Calculated properties

Calculations on ordered Ta3Ge0.5Si0.5 (Pm-3) ((001)-plane biaxial strain: +2%) with DFT-r2SCAN yield a mean atomic volume of 17 Å³/atom.
Calculations on InGaAlP3 (indium gallium aluminum phosphide) (P3m1) ((0001)-plane biaxial strain: +1%) with TASK yield an effective mass of electrons of 0.19 m₀.
With DFT-PBEsol, we obtain for B20 cobalt monogermanide a mean atomic volume of 12 Å³/atom.
Calculations on Nb (niobium) with GFN1-xTB (tight binding) yield a K0 of 101 GPa. When it is measured, the bulk modulus is 171 GPa (bcc).
Calculations on ordered AlP0.75As0.25 (R3m) (ε_[1-100] = -1%, uniaxial) with GFN1-xTB (tight binding) yield an E_strain of 0.641 meV/atom and a stress along the uniaxial loading direction (positive for tension) of -0.961 GPa.
Calculations on B2 NiZn with PET-MAD-S 1.6 (machine-learned potential) yield a K0 of 152 GPa.
With EAM (force field), we obtain for Ti2AlCu intermetallic (P4/mmm) (remark: without LO-TO splitting) a highest optical phonon frequency at Γ of 286 cm⁻¹.
With GW (G0W0@PBEsol), we obtain for Na2HgO2 (sodium mercury oxide) (I4/mmm) (+1.2% shear, axes [100] and [001]) a calculated energy gap of 3.5 eV.
With PET-OMat-S (machine-learned potential), we obtain for PdNi3In2 intermetallic (P-6m2) a GH of 43.92 GPa, a Young's modulus (Voigt–Reuss–Hill average) of 117.2 GPa, an elastic tensor component C11 of 192.8 GPa, an elastic tensor component C12 of 99.90 GPa, an elastic tensor component C13 of 68.83 GPa and an elastic tensor component C33 of 197.0 GPa.
Calculations on AlN (aluminum nitride) (P6_3/mmc) with GW (G0W0@PBEsol) yield a calculated energy gap of 3.3 eV. In experiments on AlN (hexagonal, P63mc), the band gap is 6.3 eV.
Calculations on GaCu2Zn intermetallic (P4/mmm) (using the NiCu2Zn cell parameters) with DFT-PBE (remark: without LO-TO splitting) yield a highest optical phonon frequency at Γ of 263 cm⁻¹.
With GFN1-xTB (tight binding), we obtain for ordered Sn0.25Si0.25Ge0.5 (I-42d) a wavenumber of the lowest-lying optical phonon at the Brillouin zone centre (negative if imaginary) of 40.58 cm⁻¹.